HfTi₃S₈ (#166) by PBEsol (remark: doubtful: the cell and its end members may not have kept one structure) -> TiS₂–HfS₂ mixing energy (Fd3̄m endmembers as reference) 9.334 meV/atom